Simulation summary

DFT-r2SCAN gives interfacial Mg at coincident Mo(110)/w-AlN(000-1) (N-terminated) (one solute atom per 0.84 nm², matched at 6:5 surface cells, rotated by 19.5°, AlN strained by 1.4% and -0.6%) (remark: not checked against measurements; an idealized interface, with no sites tried inside the AlN) an E_seg,FS (solute, bulk Mo substitutional site to Mo fracture surface, negative if bound) of -1.28 eV. DFT-r2SCAN gives antimony solute at the Σ9 (221)[1-10] coincidence-site-lattice symmetric tilt boundary in bcc molybdenum (one solute atom per 0.89 nm²) (remark: not checked against measurements) a surface segregation energy from a substitutional site in bulk Mo, solute at its most stable site on either fracture surface (negative if bound) of -3.53 eV.